{"formula": "Ge3P4", "sg": "P-43m, cubic", "xc": "r2SCAN meta-GGA", "volumetric mass density [g/cm^3]": 3.96, "decomposition energy ΔEd (compound minus competing phases) [meV atom⁻¹]": 45}
{"formula": "LiZnVO4", "sg": "R3, rhombohedral", "expt.": "LiZnVO4 (spinel, Fd-3m): density 4.34 g/cm³ (high-pressure spinel form, X-ray density)", "xc": "r²SCAN+U", "volumetric mass density [g/cm^3]": 3.43, "decomposition energy ΔEd (compound minus competing phases) [meV atom⁻¹]": -20}
{"formula": "NaVO2", "sg": "R-3m", "xc": "r2SCAN meta-GGA", "volumetric mass density [g/cm^3]": 4.27}
{"formula": "Sc6IrO12", "sg": "R-3", "xc": "r2SCAN meta-GGA", "volumetric mass density [g/cm^3]": 5.06, "decomposition energy ΔEd (compound minus competing phases) [meV atom⁻¹]": 4, "atomization energy per atom [eV per atom]": 6.63}
{"formula": "CaY2S4", "sg": "Pnma, orthorhombic", "expt.": "density 3.48 g/cm³ (Yb3S4 type, low-temperature modification, X-ray)", "xc": "r2SCAN meta-GGA", "volumetric mass density [g/cm^3]": 3.46, "decomposition energy ΔEd (compound minus competing phases) [meV atom⁻¹]": -1, "atomization energy per atom [eV per atom]": 5.59}
{"formula": "Sn2Te2Se", "sg": "R-3m, rhombohedral", "xc": "optB86b-vdW", "volumetric mass density [g/cm^3]": 6.41, "decomposition energy ΔEd (compound minus competing phases) [meV atom⁻¹]": 36, "DOS at the Fermi level [per eV per atom]": 0.42}
{"formula": "Ta3Al", "sg": "Cmcm, orthorhombic", "xc": "r2SCAN meta-GGA", "volumetric mass density [g/cm^3]": 13.64, "decomposition energy ΔEd (compound minus competing phases) [meV atom⁻¹]": 38, "atomization energy per atom [eV per atom]": 7.06, "DOS at the Fermi level [per eV per atom]": 0.40}
{"formula": "Ba2PdCu", "sg": "R3m, rhombohedral", "xc": "r2SCAN meta-GGA", "volumetric mass density [g/cm^3]": 4.95, "decomposition energy ΔEd (compound minus competing phases) [meV atom⁻¹]": 8, "atomization energy per atom [eV per atom]": 3.35, "DOS at the Fermi level [per eV per atom]": 0.92}
{"formula": "RuSn", "sg": "Pm-3m, cubic", "xc": "r2SCAN meta-GGA", "volumetric mass density [g/cm^3]": 11.05, "decomposition energy ΔEd (compound minus competing phases) [meV atom⁻¹]": 63, "atomization energy per atom [eV per atom]": 4.84, "DOS at the Fermi level [per eV per atom]": 0.17}
{"formula": "MgNiO2", "sg": "R-3m", "xc": "r²SCAN+U", "volumetric mass density [g/cm^3]": 5.18, "decomposition energy ΔEd (compound minus competing phases) [meV atom⁻¹]": 10}
{"formula": "SrSi2O5", "sg": "Cmce, orthorhombic", "xc": "r2SCAN meta-GGA", "volumetric mass density [g/cm^3]": 4.53, "atomization energy per atom [eV per atom]": 6.23}
{"formula": "HgTeO3", "sg": "P-1", "expt.": "HgTeO3 (phase not stated): density 7.66 g/cm³", "xc": "r2SCAN meta-GGA", "volumetric mass density [g/cm^3]": 7.86, "decomposition energy ΔEd (compound minus competing phases) [meV atom⁻¹]": 12, "atomization energy per atom [eV per atom]": 3.08}
{"formula": "In4AsP3", "sg": "Amm2, orthorhombic", "xc": "r²SCAN+rVV10", "volumetric mass density [g/cm^3]": 4.98, "decomposition energy ΔEd (compound minus competing phases) [meV atom⁻¹]": 4, "atomization energy per atom [eV per atom]": 3.39}
{"formula": "ZnTe", "sg": "P6_3mc, hexagonal", "expt.": "ZnTe (F-43m): density 5.636 g/cm³ (300 K), cohesive energy 2.4 eV per atom", "xc": "r²SCAN+rVV10", "volumetric mass density [g/cm^3]": 5.70, "decomposition energy ΔEd (compound minus competing phases) [meV atom⁻¹]": -363, "atomization energy per atom [eV per atom]": 2.63}
{"formula": "Ta2RhH2", "sg": "I4/mmm, tetragonal", "xc": "r2SCAN meta-GGA", "volumetric mass density [g/cm^3]": 14.34, "decomposition energy ΔEd (compound minus competing phases) [meV atom⁻¹]": -4, "atomization energy per atom [eV per atom]": 5.53, "DOS at the Fermi level [per eV per atom]": 0.27}
{"formula": "NaSrSb", "sg": "Pnma", "xc": "r2SCAN meta-GGA", "volumetric mass density [g/cm^3]": 4.01, "decomposition energy ΔEd (compound minus competing phases) [meV atom⁻¹]": 7, "atomization energy per atom [eV per atom]": 2.83}